{"formula": "monoclinic Mg₆Se₅S", "sg": "C2/m", "xc": "AMSET without the carriers' screening of phonons (r2SCAN's bands fitted to HSE06's, with spin-orbit coupling)", "μ_e (AMSET, 900 K) [cm2/V·s]": 16, "n-type PF_max at 900 K calculated with AMSET [μW/(cm K²)]": 10.0, "Seebeck coefficient calculated with AMSET at 900 K and an electron concentration of 10¹⁹ cm⁻³ [μV K⁻¹]": -376, "zT_max (n-type, 900 K, assumed κ_lat)": 0.56, "second-best-axis μ_n at 900 K computed with AMSET [cm2/V·s]": 16, "Fröhlich scattering rate for electrons in the pristine material at 900 K [per ps]": 346.0}
{"formula": "monoclinic In₅P₃S₃", "sg": "Cm", "case": "temperature: 900, bands: hse06, carriers: electrons, doping: 19", "xc": "AMSET without the carriers' screening of phonons (r2SCAN's bands fitted to HSE06's, with spin-orbit coupling)", "μ_e (AMSET, 900 K) [cm2/V·s]": 82, "second-best-axis μ_n at 900 K computed with AMSET [cm2/V·s]": 83, "relative contribution of polar optical phonons to electron scattering in the pure crystal at 900 K [%]": 96, "Fröhlich scattering rate for electrons in the pristine material at 900 K [per ps]": 109.4, "μ_n from AMSET at 900 K and 10¹⁹ electrons/cm³ [cm2/V·s]": 68, "electron conductivity σ_n at 900 K (10¹⁹ electrons/cm³, AMSET) [S/cm]": 109}
{"formula": "Ga4Se3S", "sg": "P63mc", "xc": "AMSET without the carriers' screening of phonons (r2SCAN's bands fitted to HSE06's, with spin-orbit coupling)", "μ_e (AMSET, 900 K) [cm2/V·s]": 26, "n-type PF_max at 900 K calculated with AMSET [μW/(cm K²)]": 29.4, "Seebeck coefficient calculated with AMSET at 900 K and an electron concentration of 10¹⁹ cm⁻³ [μV K⁻¹]": -466, "zT_max (n-type, 900 K, assumed κ_lat)": 1.30, "second-best-axis μ_n at 900 K computed with AMSET [cm2/V·s]": 30, "Fröhlich scattering rate for electrons in the pristine material at 900 K [per ps]": 126.5}
{"formula": "hexagonal In₄Se₃S", "sg": "P6₃mc", "xc": "AMSET without the carriers' screening of phonons (r2SCAN's bands fitted to HSE06's, with spin-orbit coupling)", "μ_e (AMSET, 900 K) [cm2/V·s]": 77, "n-type PF_max at 900 K calculated with AMSET [μW/(cm K²)]": 4.4, "Seebeck coefficient calculated with AMSET at 900 K and an electron concentration of 10¹⁹ cm⁻³ [μV K⁻¹]": -213, "zT_max (n-type, 900 K, assumed κ_lat)": 0.33, "second-best-axis μ_n at 900 K computed with AMSET [cm2/V·s]": 77, "Fröhlich scattering rate for electrons in the pristine material at 900 K [per ps]": 104.7}
{"formula": "SrLa2O4", "sg": "Fd-3m", "case": "temperature: 900, carriers: electrons, doping: 19", "xc": "AMSET, without screening, in r2SCAN with spin-orbit coupling", "μ_e (AMSET, 900 K) [cm2/V·s]": 3, "Seebeck coefficient calculated with AMSET at 900 K and an electron concentration of 10¹⁹ cm⁻³ [μV K⁻¹]": -420, "n-type PF_max at 900 K calculated with AMSET [μW/(cm K²)]": 4.1}
{"formula": "triclinic yttrium copper telluride Y₇Cu₃Te₁₂", "sg": "P1", "xc": "AMSET without the carriers' screening of phonons (r2SCAN's bands fitted to HSE06's, with spin-orbit coupling)", "μ_e (AMSET, 900 K) [cm2/V·s]": 16, "n-type PF_max at 900 K calculated with AMSET [μW/(cm K²)]": 14.6, "Seebeck coefficient calculated with AMSET at 900 K and an electron concentration of 10¹⁹ cm⁻³ [μV K⁻¹]": -423, "zT_max (n-type, 900 K, assumed κ_lat)": 0.86, "second-best-axis μ_n at 900 K computed with AMSET [cm2/V·s]": 18, "Fröhlich scattering rate for electrons in the pristine material at 900 K [per ps]": 203.0}
{"formula": "tetragonal In₂ZnGeN₄", "sg": "I4̄2m", "xc": "AMSET without the carriers' screening of phonons (r2SCAN's bands fitted to HSE06's, with spin-orbit coupling)", "μ_e (AMSET, 900 K) [cm2/V·s]": 127, "n-type PF_max at 900 K calculated with AMSET [μW/(cm K²)]": 5.9, "Seebeck coefficient calculated with AMSET at 900 K and an electron concentration of 10¹⁹ cm⁻³ [μV K⁻¹]": -190, "zT_max (n-type, 900 K, assumed κ_lat)": 0.39, "second-best-axis μ_n at 900 K computed with AMSET [cm2/V·s]": 127, "Fröhlich scattering rate for electrons in the pristine material at 900 K [per ps]": 81.0}
{"formula": "orthorhombic MgGaO₄B", "sg": "Pnma", "xc": "AMSET without the carriers' screening of phonons (r2SCAN's bands fitted to HSE06's, with spin-orbit coupling)", "μ_e (AMSET, 900 K) [cm2/V·s]": 8, "n-type PF_max at 900 K calculated with AMSET [μW/(cm K²)]": 2.0, "Seebeck coefficient calculated with AMSET at 900 K and an electron concentration of 10¹⁹ cm⁻³ [μV K⁻¹]": -306, "zT_max (n-type, 900 K, assumed κ_lat)": 0.15, "second-best-axis μ_n at 900 K computed with AMSET [cm2/V·s]": 7, "Fröhlich scattering rate for electrons in the pristine material at 900 K [per ps]": 500.7}
{"formula": "orthorhombic yttrium(III) telluride", "sg": "Fddd", "xc": "AMSET without the carriers' screening of phonons (r2SCAN's bands fitted to HSE06's, with spin-orbit coupling)", "μ_e (AMSET, 900 K) [cm2/V·s]": 18, "n-type PF_max at 900 K calculated with AMSET [μW/(cm K²)]": 16.0, "Seebeck coefficient calculated with AMSET at 900 K and an electron concentration of 10¹⁹ cm⁻³ [μV K⁻¹]": -422, "zT_max (n-type, 900 K, assumed κ_lat)": 0.88, "second-best-axis μ_n at 900 K computed with AMSET [cm2/V·s]": 18, "Fröhlich scattering rate for electrons in the pristine material at 900 K [per ps]": 251.3}
{"formula": "monoclinic ZnTeO₄", "sg": "P2/c", "xc": "AMSET without the carriers' screening of phonons (r2SCAN's bands fitted to HSE06's, with spin-orbit coupling)", "μ_e (AMSET, 900 K) [cm2/V·s]": 15, "n-type PF_max at 900 K calculated with AMSET [μW/(cm K²)]": 2.5, "Seebeck coefficient calculated with AMSET at 900 K and an electron concentration of 10¹⁹ cm⁻³ [μV K⁻¹]": -272, "zT_max (n-type, 900 K, assumed κ_lat)": 0.19, "second-best-axis μ_n at 900 K computed with AMSET [cm2/V·s]": 15, "Fröhlich scattering rate for electrons in the pristine material at 900 K [per ps]": 371.7}
{"formula": "tetragonal Be₄Te₃Se", "sg": "I4̄2m", "case": "temperature: 900, bands: hse06, carriers: electrons, doping: 19", "xc": "AMSET without the carriers' screening of phonons (r2SCAN's bands fitted to HSE06's, with spin-orbit coupling)", "μ_e (AMSET, 900 K) [cm2/V·s]": 62, "second-best-axis μ_n at 900 K computed with AMSET [cm2/V·s]": 62, "relative contribution of polar optical phonons to electron scattering in the pure crystal at 900 K [%]": 88, "Fröhlich scattering rate for electrons in the pristine material at 900 K [per ps]": 63.4, "μ_n from AMSET at 900 K and 10¹⁹ electrons/cm³ [cm2/V·s]": 44, "electron conductivity σ_n at 900 K (10¹⁹ electrons/cm³, AMSET) [S/cm]": 71}
{"formula": "MgZnSeS", "sg": "P3m1", "xc": "AMSET without the carriers' screening of phonons (r2SCAN's bands fitted to HSE06's, with spin-orbit coupling)", "μ_e (AMSET, 900 K) [cm2/V·s]": 46, "n-type PF_max at 900 K calculated with AMSET [μW/(cm K²)]": 4.0, "Seebeck coefficient calculated with AMSET at 900 K and an electron concentration of 10¹⁹ cm⁻³ [μV K⁻¹]": -230, "zT_max (n-type, 900 K, assumed κ_lat)": 0.28, "second-best-axis μ_n at 900 K computed with AMSET [cm2/V·s]": 50, "Fröhlich scattering rate for electrons in the pristine material at 900 K [per ps]": 176.9}
{"formula": "orthorhombic Cd₃Mg₂TeS₄", "sg": "Cmc2₁", "case": "temperature: 900, bands: hse06, carriers: electrons, doping: 19", "xc": "AMSET without the carriers' screening of phonons (r2SCAN's bands fitted to HSE06's, with spin-orbit coupling)", "μ_e (AMSET, 900 K) [cm2/V·s]": 36, "second-best-axis μ_n at 900 K computed with AMSET [cm2/V·s]": 35, "relative contribution of polar optical phonons to electron scattering in the pure crystal at 900 K [%]": 96, "Fröhlich scattering rate for electrons in the pristine material at 900 K [per ps]": 202.5, "μ_n from AMSET at 900 K and 10¹⁹ electrons/cm³ [cm2/V·s]": 32, "electron conductivity σ_n at 900 K (10¹⁹ electrons/cm³, AMSET) [S/cm]": 51}
{"formula": "Mg3ZnS4", "sg": "P-43m", "xc": "AMSET without the carriers' screening of phonons (r2SCAN's bands fitted to HSE06's, with spin-orbit coupling)", "μ_e (AMSET, 900 K) [cm2/V·s]": 26, "n-type PF_max at 900 K calculated with AMSET [μW/(cm K²)]": 3.7, "Seebeck coefficient calculated with AMSET at 900 K and an electron concentration of 10¹⁹ cm⁻³ [μV K⁻¹]": -267, "zT_max (n-type, 900 K, assumed κ_lat)": 0.26, "second-best-axis μ_n at 900 K computed with AMSET [cm2/V·s]": 26, "Fröhlich scattering rate for electrons in the pristine material at 900 K [per ps]": 223.5}
{"formula": "triclinic Cu₂Cd₃As₄O₁₆", "sg": "P1", "xc": "AMSET without the carriers' screening of phonons (r2SCAN's bands fitted to HSE06's, with spin-orbit coupling)", "μ_e (AMSET, 900 K) [cm2/V·s]": 0.0, "n-type PF_max at 900 K calculated with AMSET [μW/(cm K²)]": 0.2, "Seebeck coefficient calculated with AMSET at 900 K and an electron concentration of 10¹⁹ cm⁻³ [μV K⁻¹]": -588, "zT_max (n-type, 900 K, assumed κ_lat)": 0.02, "second-best-axis μ_n at 900 K computed with AMSET [cm2/V·s]": 0.0, "Fröhlich scattering rate for electrons in the pristine material at 900 K [per ps]": 1778.9}
{"formula": "ilmenite NaBiO3", "sg": "R-3", "xc": "AMSET without the carriers' screening of phonons (r2SCAN's bands fitted to HSE06's, with spin-orbit coupling)", "μ_e (AMSET, 900 K) [cm2/V·s]": 9, "n-type PF_max at 900 K calculated with AMSET [μW/(cm K²)]": 2.4, "Seebeck coefficient calculated with AMSET at 900 K and an electron concentration of 10¹⁹ cm⁻³ [μV K⁻¹]": -312, "zT_max (n-type, 900 K, assumed κ_lat)": 0.19, "second-best-axis μ_n at 900 K computed with AMSET [cm2/V·s]": 10, "Fröhlich scattering rate for electrons in the pristine material at 900 K [per ps]": 413.6}
{"formula": "monoclinic lead copper oxide PbCu₂O₂", "sg": "C2/c", "xc": "AMSET without the carriers' screening of phonons (r2SCAN's bands fitted to HSE06's, with spin-orbit coupling)", "μ_e (AMSET, 900 K) [cm2/V·s]": 11, "n-type PF_max at 900 K calculated with AMSET [μW/(cm K²)]": 4.6, "Seebeck coefficient calculated with AMSET at 900 K and an electron concentration of 10¹⁹ cm⁻³ [μV K⁻¹]": -346, "zT_max (n-type, 900 K, assumed κ_lat)": 0.32, "second-best-axis μ_n at 900 K computed with AMSET [cm2/V·s]": 11, "Fröhlich scattering rate for electrons in the pristine material at 900 K [per ps]": 294.1}
{"formula": "cristobalite-type boron arsenate", "sg": "I4̄", "xc": "AMSET without the carriers' screening of phonons (r2SCAN's bands fitted to HSE06's, with spin-orbit coupling)", "μ_e (AMSET, 900 K) [cm2/V·s]": 7, "n-type PF_max at 900 K calculated with AMSET [μW/(cm K²)]": 2.2, "Seebeck coefficient calculated with AMSET at 900 K and an electron concentration of 10¹⁹ cm⁻³ [μV K⁻¹]": -350, "zT_max (n-type, 900 K, assumed κ_lat)": 0.18, "second-best-axis μ_n at 900 K computed with AMSET [cm2/V·s]": 6, "Fröhlich scattering rate for electrons in the pristine material at 900 K [per ps]": 331.3}
{"formula": "Bi6MoO12", "sg": "R-3", "xc": "AMSET without the carriers' screening of phonons (r2SCAN's bands fitted to HSE06's, with spin-orbit coupling)", "μ_e (AMSET, 900 K) [cm2/V·s]": 1, "n-type PF_max at 900 K calculated with AMSET [μW/(cm K²)]": 3.3, "Seebeck coefficient calculated with AMSET at 900 K and an electron concentration of 10¹⁹ cm⁻³ [μV K⁻¹]": -501, "zT_max (n-type, 900 K, assumed κ_lat)": 0.25, "second-best-axis μ_n at 900 K computed with AMSET [cm2/V·s]": 1, "Fröhlich scattering rate for electrons in the pristine material at 900 K [per ps]": 735.9}
{"formula": "monoclinic strontium copper oxide Sr₄Cu₂O₇", "sg": "C2/m", "case": "temperature: 900, bands: hse06, carriers: electrons, doping: 19", "xc": "AMSET without the carriers' screening of phonons (r2SCAN's bands fitted to HSE06's, with spin-orbit coupling)", "μ_e (AMSET, 900 K) [cm2/V·s]": 1, "second-best-axis μ_n at 900 K computed with AMSET [cm2/V·s]": 0.0, "relative contribution of polar optical phonons to electron scattering in the pure crystal at 900 K [%]": 97, "Fröhlich scattering rate for electrons in the pristine material at 900 K [per ps]": 1014.0, "μ_n from AMSET at 900 K and 10¹⁹ electrons/cm³ [cm2/V·s]": 1, "electron conductivity σ_n at 900 K (10¹⁹ electrons/cm³, AMSET) [S/cm]": 1}
{"formula": "pyrite-type CdS₂", "xc": "AMSET without the carriers' screening of phonons (r2SCAN's bands fitted to HSE06's, with spin-orbit coupling)", "μ_e (AMSET, 900 K) [cm2/V·s]": 5, "n-type PF_max at 900 K calculated with AMSET [μW/(cm K²)]": 16.1, "Seebeck coefficient calculated with AMSET at 900 K and an electron concentration of 10¹⁹ cm⁻³ [μV K⁻¹]": -540, "zT_max (n-type, 900 K, assumed κ_lat)": 0.88, "second-best-axis μ_n at 900 K computed with AMSET [cm2/V·s]": 5, "Fröhlich scattering rate for electrons in the pristine material at 900 K [per ps]": 405.8}
{"formula": "SrBiO2I", "sg": "Cmcm", "xc": "AMSET without the carriers' screening of phonons (r2SCAN's bands fitted to HSE06's, with spin-orbit coupling)", "μ_e (AMSET, 900 K) [cm2/V·s]": 3, "n-type PF_max at 900 K calculated with AMSET [μW/(cm K²)]": 3.9, "Seebeck coefficient calculated with AMSET at 900 K and an electron concentration of 10¹⁹ cm⁻³ [μV K⁻¹]": -470, "zT_max (n-type, 900 K, assumed κ_lat)": 0.30, "second-best-axis μ_n at 900 K computed with AMSET [cm2/V·s]": 2, "Fröhlich scattering rate for electrons in the pristine material at 900 K [per ps]": 675.7}
{"formula": "hexagonal BaZnCO₃F₂", "sg": "P6₃/m", "xc": "AMSET without the carriers' screening of phonons (r2SCAN's bands fitted to HSE06's, with spin-orbit coupling)", "μ_e (AMSET, 900 K) [cm2/V·s]": 3, "n-type PF_max at 900 K calculated with AMSET [μW/(cm K²)]": 1.3, "Seebeck coefficient calculated with AMSET at 900 K and an electron concentration of 10¹⁹ cm⁻³ [μV K⁻¹]": -353, "zT_max (n-type, 900 K, assumed κ_lat)": 0.11, "second-best-axis μ_n at 900 K computed with AMSET [cm2/V·s]": 3, "Fröhlich scattering rate for electrons in the pristine material at 900 K [per ps]": 982.1}
{"formula": "orthorhombic lutetium copper oxide LuCuO₃", "sg": "Pnma", "xc": "AMSET without the carriers' screening of phonons (r2SCAN's bands fitted to HSE06's, with spin-orbit coupling)", "μ_e (AMSET, 900 K) [cm2/V·s]": 3, "n-type PF_max at 900 K calculated with AMSET [μW/(cm K²)]": 12.6, "Seebeck coefficient calculated with AMSET at 900 K and an electron concentration of 10¹⁹ cm⁻³ [μV K⁻¹]": -565, "zT_max (n-type, 900 K, assumed κ_lat)": 0.73, "second-best-axis μ_n at 900 K computed with AMSET [cm2/V·s]": 2, "Fröhlich scattering rate for electrons in the pristine material at 900 K [per ps]": 386.4}
{"formula": "tetragonal indium aluminum phosphide In₂AlP₃", "sg": "I4̄m2", "xc": "AMSET without the carriers' screening of phonons (r2SCAN's bands fitted to HSE06's, with spin-orbit coupling)", "μ_e (AMSET, 900 K) [cm2/V·s]": 90, "n-type PF_max at 900 K calculated with AMSET [μW/(cm K²)]": 42.5, "Seebeck coefficient calculated with AMSET at 900 K and an electron concentration of 10¹⁹ cm⁻³ [μV K⁻¹]": -341, "zT_max (n-type, 900 K, assumed κ_lat)": 1.07, "second-best-axis μ_n at 900 K computed with AMSET [cm2/V·s]": 108, "Fröhlich scattering rate for electrons in the pristine material at 900 K [per ps]": 62.2}
{"formula": "Rb2WO4", "sg": "C2/m", "case": "temperature: 900, carriers: electrons, doping: 19", "xc": "AMSET, without screening, in r2SCAN with spin-orbit coupling", "μ_e (AMSET, 900 K) [cm2/V·s]": 2, "Seebeck coefficient calculated with AMSET at 900 K and an electron concentration of 10¹⁹ cm⁻³ [μV K⁻¹]": -372, "n-type PF_max at 900 K calculated with AMSET [μW/(cm K²)]": 0.8}
{"formula": "rhombohedral lithium metavanadate", "sg": "R3̄", "case": "temperature: 900, bands: hse06, carriers: electrons, doping: 19", "xc": "AMSET without the carriers' screening of phonons (r2SCAN's bands fitted to HSE06's, with spin-orbit coupling)", "μ_e (AMSET, 900 K) [cm2/V·s]": 0.0, "second-best-axis μ_n at 900 K computed with AMSET [cm2/V·s]": 1, "relative contribution of polar optical phonons to electron scattering in the pure crystal at 900 K [%]": 96, "Fröhlich scattering rate for electrons in the pristine material at 900 K [per ps]": 860.6, "μ_n from AMSET at 900 K and 10¹⁹ electrons/cm³ [cm2/V·s]": 0.0, "electron conductivity σ_n at 900 K (10¹⁹ electrons/cm³, AMSET) [S/cm]": 1}
{"formula": "triclinic lanthanum vanadium nitride LaVN₃", "sg": "P1", "case": "temperature: 900, carriers: electrons, doping: 19", "xc": "AMSET, without screening, in r2SCAN with spin-orbit coupling", "μ_e (AMSET, 900 K) [cm2/V·s]": 2, "Seebeck coefficient calculated with AMSET at 900 K and an electron concentration of 10¹⁹ cm⁻³ [μV K⁻¹]": -543, "n-type PF_max at 900 K calculated with AMSET [μW/(cm K²)]": 6.8}
{"formula": "rock-salt barium polonide", "xc": "AMSET without the carriers' screening of phonons (r2SCAN's bands fitted to HSE06's, with spin-orbit coupling)", "μ_e (AMSET, 900 K) [cm2/V·s]": 11, "n-type PF_max at 900 K calculated with AMSET [μW/(cm K²)]": 12.4, "Seebeck coefficient calculated with AMSET at 900 K and an electron concentration of 10¹⁹ cm⁻³ [μV K⁻¹]": -433, "zT_max (n-type, 900 K, assumed κ_lat)": 0.68, "second-best-axis μ_n at 900 K computed with AMSET [cm2/V·s]": 11, "Fröhlich scattering rate for electrons in the pristine material at 900 K [per ps]": 405.1}
{"formula": "ZnWO4", "sg": "P2/c", "xc": "AMSET without the carriers' screening of phonons (r2SCAN's bands fitted to HSE06's, with spin-orbit coupling)", "μ_e (AMSET, 900 K) [cm2/V·s]": 1, "n-type PF_max at 900 K calculated with AMSET [μW/(cm K²)]": 1.8, "Seebeck coefficient calculated with AMSET at 900 K and an electron concentration of 10¹⁹ cm⁻³ [μV K⁻¹]": -488, "zT_max (n-type, 900 K, assumed κ_lat)": 0.15, "second-best-axis μ_n at 900 K computed with AMSET [cm2/V·s]": 1, "Fröhlich scattering rate for electrons in the pristine material at 900 K [per ps]": 807.3}
{"formula": "orthorhombic HgSiN₂", "sg": "Pna2₁", "xc": "AMSET without the carriers' screening of phonons (r2SCAN's bands fitted to HSE06's, with spin-orbit coupling)", "μ_e (AMSET, 900 K) [cm2/V·s]": 18, "n-type PF_max at 900 K calculated with AMSET [μW/(cm K²)]": 3.8, "Seebeck coefficient calculated with AMSET at 900 K and an electron concentration of 10¹⁹ cm⁻³ [μV K⁻¹]": -294, "zT_max (n-type, 900 K, assumed κ_lat)": 0.27, "second-best-axis μ_n at 900 K computed with AMSET [cm2/V·s]": 18, "Fröhlich scattering rate for electrons in the pristine material at 900 K [per ps]": 259.0}
{"formula": "HgZn3S4", "sg": "Pmn21", "xc": "AMSET without the carriers' screening of phonons (r2SCAN's bands fitted to HSE06's, with spin-orbit coupling)", "μ_e (AMSET, 900 K) [cm2/V·s]": 39, "n-type PF_max at 900 K calculated with AMSET [μW/(cm K²)]": 3.6, "Seebeck coefficient calculated with AMSET at 900 K and an electron concentration of 10¹⁹ cm⁻³ [μV K⁻¹]": -234, "zT_max (n-type, 900 K, assumed κ_lat)": 0.27, "second-best-axis μ_n at 900 K computed with AMSET [cm2/V·s]": 39, "Fröhlich scattering rate for electrons in the pristine material at 900 K [per ps]": 192.5}